Calculated properties

With r²SCAN, we obtain for Ag4K3F12 in Im-3 a 3p orbital population per K atom (occupied states) of 6.0, an occupied K 3p band center relative to the Fermi level of -11.77 eV, a 4d orbital population per Ag atom (occupied states) of 9.2, an occupied Ag 4d band center relative to the Fermi level of -3.08 eV, a 2p orbital population per F atom (occupied states) of 5.7 and an occupied F 2p band center relative to the Fermi level of -3.63 eV.
Calculations on Pt2IrMg6 in P-3m1 with r²SCAN yield a 5d orbital population per Ir atom (occupied states) of 8.8, an occupied Ir 5d band center relative to the Fermi level of -2.24 eV, a 5d orbital population per Pt atom (occupied states) of 9.4 and an occupied Pt 5d band center relative to the Fermi level of -3.49 eV.
With r²SCAN, we obtain for OsMg2RaH8 in P42/mmc a 5d orbital population per Os atom (occupied states) of 7.6, an occupied Os 5d band center relative to the valence band maximum of -1.29 eV, a 1s orbital population per H atom (occupied states) of 1.4 and an occupied H 1s band center relative to the valence band maximum of -3.16 eV.
Calculations on Ti3V3Sb2 in R32 with r²SCAN yield a 3d orbital population per Ti atom (occupied states) of 3.1, an occupied Ti 3d band center relative to the Fermi level of -1.43 eV, a 3d orbital population per V atom (occupied states) of 4.1, an occupied V 3d band center relative to the Fermi level of -1.37 eV, a 5s orbital population per Sb atom (occupied states) of 1.5 and an occupied Sb 5s band center relative to the Fermi level of -10.74 eV.
Calculations on C16H12F4N2 in P21/c with r2SCAN+rVV10 yield a 2p orbital population per C atom (occupied states) of 2.7, an occupied C 2p band center relative to the valence band maximum of -4.78 eV, a 1s orbital population per H atom (occupied states) of 0.7, an occupied H 1s band center relative to the valence band maximum of -5.28 eV, a 2p orbital population per N atom (occupied states) of 3.6 and an occupied N 2p band center relative to the valence band maximum of -2.66 eV.
Calculations on Na2Cu2MnTe4 in C2/m with r²SCAN yield a 3d orbital population per Cu atom (occupied states) of 9.8, an occupied Cu 3d band center relative to the Fermi level of -2.57 eV, a 3d orbital population per Mn atom (occupied states) of 5.4, an occupied Mn 3d band center relative to the Fermi level of -3.38 eV, a 5s orbital population per Te atom (occupied states) of 1.8 and an occupied Te 5s band center relative to the Fermi level of -11.16 eV.
Calculations on Ir5PtS8 in F-43m with r²SCAN yield a 5d orbital population per Pt atom (occupied states) of 8.8, an occupied Pt 5d band center relative to the Fermi level of -3.33 eV, a 5d orbital population per Ir atom (occupied states) of 7.6, an occupied Ir 5d band center relative to the Fermi level of -3.26 eV, a 3p orbital population per S atom (occupied states) of 4.3 and an occupied S 3p band center relative to the Fermi level of -5.27 eV.
With r2SCAN+rVV10, we obtain for Ag2MnAsSe4 in I-4 a 4p orbital population per As atom (occupied states) of 2.7, a 4p orbital population per Se atom (occupied states) of 4.7 and an occupied Se 4p band center relative to the Fermi level of -3.26 eV.
With r²SCAN, we obtain for Hf2YbH7 in I4mm a 1s orbital population per H atom (occupied states) of 1.1 and an occupied H 1s band center relative to the Fermi level of -6.40 eV.
With r²SCAN, we obtain for In4PtLa in Cmcm a 5d orbital population per La atom (occupied states) of 2.2, an occupied La 5d band center relative to the Fermi level of -2.42 eV, a 4f orbital population per La atom (occupied states) of 0.2, an occupied La 4f band center relative to the Fermi level of -1.38 eV, a 5d orbital population per Pt atom (occupied states) of 9.0 and an occupied Pt 5d band center relative to the Fermi level of -3.66 eV.
With r²SCAN, we obtain for hexagonal Laves phase Os2Gd a 5d orbital population per Gd atom (occupied states) of 2.3, an occupied Gd 5d band center relative to the Fermi level of -2.75 eV, a 4f orbital population per Gd atom (occupied states) of 7.1, an occupied Gd 4f band center relative to the Fermi level of -4.56 eV, a 5d orbital population per Os atom (occupied states) of 6.9 and an occupied Os 5d band center relative to the Fermi level of -2.93 eV.
Calculations on ilmenite-type NiMnO3 in R-3 with r2SCAN+U yield a 3d orbital population per Ni atom (occupied states) of 8.2, an occupied Ni 3d band center relative to the valence band maximum of -2.47 eV, a 3d orbital population per Mn atom (occupied states) of 4.8, an occupied Mn 3d band center relative to the valence band maximum of -3.85 eV, a 2p orbital population per O atom (occupied states) of 5.0 and an occupied O 2p band center relative to the valence band maximum of -3.16 eV.
Calculations on In16Co3Zr4 in P4/mmm with r²SCAN yield a 5p orbital population per In atom (occupied states) of 2.1 and an occupied In 5p band center relative to the Fermi level of -3.86 eV.
Calculations on PtTaGe in Pnma with r²SCAN yield a 5d orbital population per Ta atom (occupied states) of 4.1, an occupied Ta 5d band center relative to the Fermi level of -2.82 eV, a 5d orbital population per Pt atom (occupied states) of 8.9, an occupied Pt 5d band center relative to the Fermi level of -4.65 eV, a 4s orbital population per Ge atom (occupied states) of 1.3 and an occupied Ge 4s band center relative to the Fermi level of -10.61 eV.
With r²SCAN, we obtain for Pt2SmGe2 in P4/nmm a 5d orbital population per Sm atom (occupied states) of 2.2, an occupied Sm 5d band center relative to the Fermi level of -2.77 eV, a 5d orbital population per Pt atom (occupied states) of 9.0, an occupied Pt 5d band center relative to the Fermi level of -4.09 eV, a 4s orbital population per Ge atom (occupied states) of 1.4 and an occupied Ge 4s band center relative to the Fermi level of -9.53 eV.
Calculations on NpTlLiI6 in P-31c with r2SCAN+U yield a 6s orbital population per Tl atom (occupied states) of 2.0, an occupied Tl 6s band center relative to the valence band maximum of -3.98 eV, a 6p orbital population per Tl atom (occupied states) of 0.9, a 6d orbital population per Np atom (occupied states) of 2.3, a 5f orbital population per Np atom (occupied states) of 3.9 and an occupied Np 5f band center relative to the valence band maximum of -1.62 eV.
With r²SCAN, we obtain for Sn5Yb3 in Cmcm a 5d orbital population per Yb atom (occupied states) of 2.0, an occupied Yb 5d band center relative to the Fermi level of -3.48 eV, a 4f orbital population per Yb atom (occupied states) of 13.8, an occupied Yb 4f band center relative to the Fermi level of -0.41 eV, a 5s orbital population per Sn atom (occupied states) of 1.3 and an occupied Sn 5s band center relative to the Fermi level of -7.36 eV.
Calculations on Bi4SnBa2 in I4/mmm with r2SCAN+rVV10 yield a 5p orbital population per Ba atom (occupied states) of 6.0, an occupied Ba 5p band center relative to the Fermi level of -13.71 eV, a 5s orbital population per Sn atom (occupied states) of 1.8, an occupied Sn 5s band center relative to the Fermi level of -6.92 eV, a 5p orbital population per Sn atom (occupied states) of 2.6 and an occupied Sn 5p band center relative to the Fermi level of -2.19 eV.
With r2SCAN+rVV10, we obtain for C6H18FeHgN4Sb2Se5 in P-1 a 3d orbital population per Fe atom (occupied states) of 6.3, an occupied Fe 3d band center relative to the valence band maximum of -2.93 eV, a 5s orbital population per Sb atom (occupied states) of 1.8, an occupied Sb 5s band center relative to the valence band maximum of -9.03 eV, a 5p orbital population per Sb atom (occupied states) of 2.3 and an occupied Sb 5p band center relative to the valence band maximum of -3.58 eV.
With r2SCAN+rVV10, we obtain for Ca2Ba3Sb3 in P63/mcm a 5p orbital population per Ba atom (occupied states) of 6.0, an occupied Ba 5p band center relative to the valence band maximum of -13.93 eV, a 5s orbital population per Sb atom (occupied states) of 1.8, an occupied Sb 5s band center relative to the valence band maximum of -8.72 eV, a 5p orbital population per Sb atom (occupied states) of 4.9 and an occupied Sb 5p band center relative to the valence band maximum of -1.95 eV.
Calculations on Zr3NiRhIrAl3 in P-6 with r²SCAN yield a 5d orbital population per Ir atom (occupied states) of 8.0, an occupied Ir 5d band center relative to the Fermi level of -3.33 eV, a 3p orbital population per Al atom (occupied states) of 2.3 and an occupied Al 3p band center relative to the Fermi level of -3.04 eV.
With r²SCAN, we obtain for AgIn12Ga6 in R-3 a 4s orbital population per Ga atom (occupied states) of 1.2, an occupied Ga 4s band center relative to the Fermi level of -5.73 eV, a 4p orbital population per Ga atom (occupied states) of 1.9 and an occupied Ga 4p band center relative to the Fermi level of -3.55 eV.
With r2SCAN+rVV10, we obtain for Bi2Ge2Se5 in P-3m1 a 4p orbital population per Se atom (occupied states) of 4.4 and an occupied Se 4p band center relative to the valence band maximum of -2.84 eV.
With r²SCAN, we obtain for Pt3TiMg2 in P4/mmm a 3d orbital population per Ti atom (occupied states) of 2.8, an occupied Ti 3d band center relative to the Fermi level of -2.47 eV, a 5d orbital population per Pt atom (occupied states) of 9.2 and an occupied Pt 5d band center relative to the Fermi level of -3.74 eV.